- non-crystalline Ga-Zn oxide of metal composition Ga:Zn = 2:1, O atom (bonded to 2 Ga and 1 Zn; 3.26 Å from the defect) at an O vacancy (charge +2; the missing O was bonded to 2 Ga and 1 Zn; nearest metals Ga at 1.9 Å, Ga at 2.0 Å, Zn at 2.0 Å, Zn at 3.2 Å and Ga at 3.3 Å): r2SCAN (remark: such values missed their lab check; a learned potential made the glass; includes a lasting rearrangement of the glass) ¹⁷O QCC (C_Q) 4.76 MHz, asymmetry ηQ of the quadrupole coupling tensor 0.30
- non-crystalline Ga-Zn oxide of metal composition Ga:Zn = 5:1, O atom (bonded to 3 Ga at 1.84 to 1.88 Å), no defects, quench #6: HSE06 on r2SCAN geometries (remark: such values missed their lab check; a learned potential made the glass) ¹⁷O QCC (C_Q) 5.68 MHz
- one Ga atom on free-standing monolayer 1H-MoSe2 with a vacancy of one Mo and three of its Se neighbours (cut from the upper face): rev-vdW-DF2 on r2SCAN+rVV10 geometries (remark: not checked against measurements; leaving the opening costs more) trans-sheet penetration energy barrier measured from the deepest adsorption or binding site 0.62 eV
- an extra In atom in amorphous W50Si20N30, relaxed from the largest voids, mean over sites: r2SCAN (remark: a learned potential made the glass) electrons lost by In at the lowest-barrier hop's transition state (Bader analysis) 0.57 e, Bader volume of In at the transition state of the easiest hop 16.9 Å³, μ(In) at the saddle point, lowest-barrier hop 0 μB, In nearest-neighbor distance in the transition state of the easiest hop 2.40 angstrom
- 2H-MoS2 (P63/mmc) with Ta on 3.12% of the Mo sites (5.8×10²⁰ cm⁻³), bulk layered crystal, periodic array of neutral dopants, at the undoped r2SCAN+rVV10 lattice, no spin-orbit coupling: TASK on r2SCAN+rVV10 geometries (remark: not checked against measurements; the band edge that is followed isn't the host's outermost in this method) theoretical undoped band-gap energy Eg0 1.225 eV
- monolayer of PtS2 atop a polar Al2Te3 monolayer isostructural with α-In2Se3, commensurate 2×2/√3×√3 heterobilayer, twist angle 30°, strain applied to the polar layer, whose dipole points away from PtS2 on its 6-fold coordinated face: r2SCAN+rVV10 (remark: not checked against measurements) energy per unit area required to separate the layers 13.87 meV/Å^2, vertical separation between the closest atomic planes of neighboring layers 3.550 angstrom, electrostatic potential offset of the upper vacuum from the lower vacuum -1.595 V, interlayer electron transfer (polar layer → PtS2) 4.79 ×10¹² cm⁻²
- monoclinic hafnium oxide (#14), F_O-Ti_Hf, charge -1, spin 1, on the O site with 3 Hf at a mean 2.08 Å, about C1 symmetry, nucleus: O with 2 Hf at 1.98 to 2.06 Å and 1 Ti at 2.13 Å, 2.13 Å from the atom with the most spin: r2SCAN on HSE06 geometries (remark: the sign means little, as η is near 1) ¹⁷O CQ 0.37 MHz
- cubic Y2O3 (Ia-3), Hf on Y's site next to interstitial H, in its lowest form at each charge: DD-r2SCAN (remark: the pair may not be bound; not checked against measurements) lowest principal value of the force dipole tensor at defect charge q = +2, Fermi level at the top of the valence band (positive when it dilates the crystal) -6.2 eV, median eigenvalue of Pij for q = +2 and EF = Ev (positive = lattice expansion) -2.5 eV, highest principal component of the elastic dipole tensor, P_max (charge state +2, Fermi level at the valence band maximum, positive for expansion of the host) -1.6 eV
- W interstitial in hydrogenated amorphous silicon carbonitride (a-SiCN:H, 39 at.% H), charge state q = +1, electron chemical potential at midgap, average over the cells' most stable sites: DD-PBE0 on r2SCAN geometries (remark: not checked against measurements; the glass is a bond-switching model) formation energy with μ_W set to the energy of an isolated W atom -3.11 eV
- w-AlN(0001) capacitor (Pt(111) electrodes, shorted, V = 0), 8 cation planes thick, fcc Pt strained to fit the film, abrupt single-domain model, with 2/3 N added for each outermost cation at its top interface, polarized away from the top interface: r2SCAN+rVV10 (remark: not checked against measurements) mean bulk cation–anion polar displacement along the out-of-plane direction 0.59 angstrom
- transformation of Si(NH2)3(OSi(OH)3) into Si(OH)(NH2)3 and SiF(OH)3 by reaction with HF under aqueous conditions, purely implicit solvation in pure water, undissociated molecules at 1 M: ωB97M-V/SMD//B3LYP-D4 (remark: checked against only a few measurements; the continuum hydrates HF too weakly) reaction Gibbs energy ΔrG at 25 °C -28.2 kJ/mol, ΔrE (electronic) -11.2 kJ/mol
- O-vacancy defect near the interface between Al2SiO5 and GaN(0001), 5.0 Å into amorphous Al2SiO5 from interface 1 (Ga face, (0001), of GaN against Al2SiO5), site bonded to 2 Al + 1 Si: HSE06 (remark: one site in one model; this method missed its lab check) isotropic HFCC (29Si) of the atom with the largest spin population, charge state +1 -880.6 MHz